{"formula": "NiRaO3", "sg": "P4mm, no. 99", "xc": "r2SCAN meta-GGA", "ρ_calc [g cm⁻³]": 8.27, "energy relative to competing phases [meV per atom]": 361, "cohesive energy of the solid [eV per atom]": 4.46, "total DOS at the Fermi energy [per eV per atom]": 0.44}
{"formula": "Ga2CoMg", "sg": "I4/mmm, no. 139", "xc": "r2SCAN meta-GGA", "maximum local magnetic moment [μB]": 1.23, "magnetisation μ_0M [T]": 0.00, "spin polarization ratio at the Fermi energy (absolute value) [%]": 0.00, "energy gain of the FM state over the most stable alternative spin configuration [meV per magnetic atom]": -31}
{"formula": "Al2Ti2N", "sg": "P-3m1, no. 164", "xc": "r²SCAN+D4", "cell volume per atom [Å³/atom]": 13.6}
{"formula": "Hf3P4", "sg": "I-43d, no. 220", "xc": "r2SCAN meta-GGA", "cell volume per atom [Å³/atom]": 17.1}
{"formula": "SnPb2In8", "sg": "C2/m, no. 12", "xc": "r2SCAN meta-GGA", "calculated band gap [eV]": 0.00}
{"formula": "Zr3PtAl2N", "sg": "Fd-3m", "case": "(111) surface", "xc": "DFT (PBEsol)", "surface energy σ [J/m^2]": 2.07}
{"formula": "Hf2Sc5N7", "sg": "Immm, no. 71", "xc": "DFT (PBEsol)", "E_f [eV per atom]": -2.10}
{"formula": "rutile-type BeF2", "sg": "P42/mnm", "xc": "r2SCAN meta-GGA", "magnetic moment per atom [Bohr magnetons per atom]": 0.00}
{"formula": "Ag5Pt2H4", "sg": "I4/mmm, no. 139", "xc": "r²SCAN+D4", "cell volume per atom [Å³/atom]": 12.6}
{"formula": "GaAlSb2", "sg": "P-4m2", "xc": "r2SCAN meta-GGA", "E_f [eV per atom]": -0.25}
{"formula": "PbZrO3", "sg": "R3c", "xc": "r2SCAN meta-GGA", "remark": "with spin-orbit coupling", "energy relative to competing phases [meV per atom]": 48}
{"formula": "BeKAs", "sg": "P63/mmc, no. 194", "case": "wavelength: 630, thickness: 600, diameter: 10, bias: 0.5, gap: HSE06, bands: semilocal", "xc": "a photodiode's simulation (drift-diffusion, with HSE06's gap and AMSET on r²SCAN's bands)", "photodiode 3 dB bandwidth [GHz]": 12.40, "QE (λ = 630 nm) [%]": 30, "bandwidth-efficiency product [GHz]": 3.71, "saturation photocurrent per unit area [A/cm²]": 2589.8}
{"formula": "lepidocrocite (FeO2H)", "sg": "Cmc21, no. 36", "case": "temperature: 300", "xc": "Boltzmann equation in r²SCAN+rVV10", "r2SCAN+vdW average phonon linewidth-to-frequency ratio at 300 K [%]": 2.6, "Wigner coherence term as a fraction of the total lattice thermal conductivity at 300 K (r2SCAN, Boltzmann transport) [%]": 2.57}
{"formula": "MoLiOBrF4", "sg": "P1, no. 1", "case": "(-112)-oriented surface", "xc": "r²SCAN+rVV10", "surface energy σ [J/m^2]": 0.22}
{"formula": "CsAgTe", "sg": "P63/mmc", "xc": "r²SCAN+rVV10", "cell volume per atom [Å³/atom]": 36.7}
{"formula": "GaIrTeO6", "sg": "P42nm", "case": "(210) surface", "xc": "r2SCAN meta-GGA", "surface energy σ [J/m^2]": 1.32}
{"formula": "GaZnLiAs2", "sg": "P-4m2, no. 115", "xc": "r2SCAN meta-GGA", "G [GPa]": 47, "elastic modulus [GPa]": 113}
{"formula": "Ga12HgK4Sb4P6", "sg": "I-43m, no. 217", "xc": "r2SCAN meta-GGA", "E_f [eV per atom]": -0.39}
{"formula": "Mo2CS2", "sg": "R-3m, no. 166", "xc": "r²SCAN+rVV10", "magnetic moment per atom [Bohr magnetons per atom]": 0.00}
{"formula": "Mn2NiHgO6", "sg": "R3, no. 146", "xc": "r²SCAN+U", "cell volume per atom [Å³/atom]": 10.6}
{"formula": "AlIn2Li2Ge2As", "sg": "Imm2, no. 44", "xc": "r2SCAN meta-GGA", "bulk elastic modulus [GPa]": 55}
{"formula": "Pt7Si4", "sg": "P-43m, no. 215", "xc": "r2SCAN meta-GGA", "E_f [eV per atom]": -0.68}
{"formula": "Ti2BeO3", "sg": "P-62m, no. 189", "xc": "Meep, on r²SCAN+U with the gap of HSE06", "wire-grid extinction ratio (ER) at λ = 365 nm [dB]": 15.8, "TM transmittance of the wire-grid polarizer at 365 nm [%]": 68}
{"formula": "Hg5Zn7S12", "sg": "I-4", "xc": "r²SCANh", "E_f [eV per atom]": -0.69}
{"formula": "SnHgCuAgTe4", "sg": "I-4, no. 82", "case": "(110)-oriented surface", "xc": "r²SCAN+rVV10", "surface energy σ [J/m^2]": 0.46}
{"formula": "AlSnSbO6", "sg": "P312", "case": "temperature: 300", "xc": "r2SCAN meta-GGA", "κ_L along the highest-κ direction at 300 K (r2SCAN, BTE) [W m-1 K-1]": 29.40, "isotopically pure average lattice thermal conductivity at 300 K (r2SCAN, BTE) [W m-1 K-1]": 27.06, "proportion of heat-carrying phonon scattering due to four-phonon interactions in an r2SCAN BTE calculation at 300 K [%]": 1.9, "cutoff MFP giving half of the total lattice thermal conductivity at 300 K by the BTE with the r2SCAN meta-GGA [nm]": 90.5, "r2SCAN-BTE κ_l ∥ a at 300 K [W m-1 K-1]": 24.93, "component of the lattice thermal conductivity tensor along b at 300 K (DFT-r2SCAN, BTE) [W m-1 K-1]": 24.93}
{"formula": "Pd2Ba4Ge", "sg": "I-42d, no. 122", "case": "(211)-oriented surface", "xc": "r2SCAN meta-GGA", "surface energy σ [J/m^2]": 0.49}
{"formula": "AlSb3O6", "sg": "P21", "xc": "r²SCAN+rVV10", "calculated band gap [eV]": 2.87}
{"formula": "CdCs2SiSe4", "sg": "C2/c, no. 15", "xc": "r²SCAN+rVV10", "G [GPa]": 9, "elastic modulus [GPa]": 24}
{"formula": "Al2Be2CSe3", "sg": "P-4m2, no. 115", "xc": "HSE06 hybrid DFT", "calculated E_g (direct) [eV]": 2.55}
{"formula": "R-Nb2O5", "xc": "r2SCAN meta-GGA", "bulk elastic modulus [GPa]": 159}
{"formula": "Na5C2N7", "sg": "I4/mmm, no. 139", "xc": "HSE06 hybrid DFT", "calculated band gap [eV]": 4.04}